Computed values

## Pd7Pt7Li2 (space group Cm), (010) biaxial strain, ε_∥ = +1.6%, ε_⊥ = 0
PET-OMat-S (machine-learned potential) results
energy relative to the unstrained cell: 8.693 meV/atom
mean in-plane stress, positive in tension: 5.587 GPa

## ordered Hf0.5Ti0.5N (space group C2/m), (001) biaxial strain, ε_∥ = +2.4%, ε_⊥ = 0
MACE-MPA-0 (machine-learned potential) results
energy relative to the unstrained cell: 22.52 meV/atom
mean in-plane stress, positive in tension: 13.24 GPa

## ordered Ga0.8Al0.2As (space group Cm), under uniaxial strain of +2% in the [010] direction, other dimensions fixed
PBE results
energy relative to the unstrained cell: 3.568 meV/atom
uniaxial stress, positive in tension: 2.353 GPa

## VRuO4 (space group Cmmm), +0.5% equibiaxial strain in (001)
SevenNet-0 (machine-learned potential) results
remark: doubtful: it relaxed to a cell whose proportions differ from the given one's by over 8%
energy relative to the unstrained cell: 0.322 meV/atom
mean in-plane stress, positive in tension: 0.996 GPa

## NbAlO4 (space group Cmmm), +0.8% equibiaxial strain in (010)
MACE-MPA-0 (machine-learned potential) results
energy relative to the unstrained cell: 2.013 meV/atom
mean in-plane stress, positive in tension: 3.721 GPa

## β-pyrochlore Os2CsO6, -1.5% equibiaxial strain in (001)
PET-OMAD-S (machine-learned potential) results
energy relative to the unstrained cell: 5.280 meV/atom
mean in-plane stress, positive in tension: -3.962 GPa

## Ga5CuSe8 (space group P-42m), uniaxial [110] strain of -1.2%
LDA results
energy relative to the unstrained cell: 0.926 meV/atom
uniaxial stress, positive in tension: -1.097 GPa

## AlGa3N3P (space group P3m1), +4.5% shear, axes [11-20] and [1-100]
PET-MAD-S 1.6 (machine-learned potential) results
energy relative to the unstrained cell: 6.233 meV/atom
shear stress: 3.432 GPa

## V4TiSi3 (space group I4/mcm), -2.4% equibiaxial strain in (001)
PBE results
energy relative to the unstrained cell: 20.77 meV/atom
mean in-plane stress, positive in tension: -10.07 GPa

## Bi2Sb2Se3Te3 (space group Pm), +1.5% shear strain between [100] and [010]
PET-OMAD-S+D3(BJ) (machine-learned potential) results
energy relative to the unstrained cell: 0.557 meV/atom
shear stress: 0.397 GPa

## ordered MoS0.5Se1.5, 2D sheet, +3% uniaxial strain along the shortest lattice vector, other dimensions fixed
MACE-MPA-0 (machine-learned potential) results
energy relative to the unstrained cell: 8.919 meV/atom
uniaxial stress, positive in tension: 2.903 N/m

## VTaO5 (space group P21/m), -2% equibiaxial strain in (100)
PBE results
energy relative to the unstrained cell: 12.67 meV/atom
mean in-plane stress, positive in tension: -7.296 GPa

## ZnMg2O3 (space group Immm), +2% equibiaxial strain in (010)
revPBE results
energy relative to the unstrained cell: 6.239 meV/atom
mean in-plane stress, positive in tension: 4.819 GPa

## Al3PAsSb (space group P3m1), -3% equibiaxial strain in (0001)
LDA results
energy relative to the unstrained cell: 21.11 meV/atom
mean in-plane stress, positive in tension: -4.778 GPa

## Zn2CdTe3 (space group P3m1), under uniaxial strain of +2% in the [1-100] direction, other dimensions fixed
PET-MAD-S 1.6 (machine-learned potential) results
energy relative to the unstrained cell: 2.723 meV/atom
uniaxial stress, positive in tension: 1.388 GPa

## Rh2O3(II)-type In2O3, +2.25% shear, axes [010] and [100]
PBE results
energy relative to the unstrained cell: 1.464 meV/atom
shear stress: 1.628 GPa

## chalcostibite CuSbS2, (001) biaxial strain, ε_∥ = +1.6%, ε_⊥ = 0
MACE-MPA-0+D3(BJ) (machine-learned potential) results
energy relative to the unstrained cell: 3.869 meV/atom
mean in-plane stress, positive in tension: 1.858 GPa

## Mo2SeTe3 (space group P3m1), +1.5% uniaxial strain along [11-20]
LDA results
energy relative to the unstrained cell: 2.016 meV/atom
uniaxial stress, positive in tension: 2.024 GPa

## NiK2As2 (space group Cmcm), (100) biaxial strain, ε_∥ = +2.4%, ε_⊥ = 0
PET-OMat-S+D3(BJ) (machine-learned potential) results
energy relative to the unstrained cell: 6.827 meV/atom
mean in-plane stress, positive in tension: 1.206 GPa

## SiO2 (space group P6222), (11-20) biaxial strain, ε_∥ = +3%, ε_⊥ = 0
LDA results
energy relative to the unstrained cell: 23.34 meV/atom
mean in-plane stress, positive in tension: 8.968 GPa

## Nb3AsP2 (space group Cm), +1% biaxial strain in the (010) plane
r²SCAN results
energy relative to the unstrained cell: 2.743 meV/atom
mean in-plane stress, positive in tension: 2.825 GPa

## ordered ScHf2.5Zr0.5N (space group Amm2), -2.25% equibiaxial strain in (100)
PET-OMat-S (machine-learned potential) results
energy relative to the unstrained cell: 13.38 meV/atom
mean in-plane stress, positive in tension: -5.345 GPa

## CdAl4O7 (space group C2/c), -1.2% uniaxial strain along [100]
PET-OMAD-S (machine-learned potential) results
energy relative to the unstrained cell: 0.628 meV/atom
uniaxial stress, positive in tension: -1.380 GPa

## Ti2Zr2CN3 (space group R-3m), (0001) biaxial strain, ε_∥ = +1.5%, ε_⊥ = 0
MACE-MPA-0 (machine-learned potential) results
energy relative to the unstrained cell: 8.730 meV/atom
mean in-plane stress, positive in tension: 8.120 GPa